cubic AlRuCo (space group #216)
functional: r2SCAN meta-GGA
D_calc: 6.649 g cm⁻³
nearest-neighbor distance averaged over all atoms: 2.475 Å
lattice parameter a: 5.716 Å
average Ru-site bond length (8 nearest neighbors): 2.475 Å

GaSe (gallium selenide), freestanding sheet, +0.5% uniaxial strain along the shortest lattice vector
functional: HSE06@PBE
VBM depth below vacuum: 6.27 eV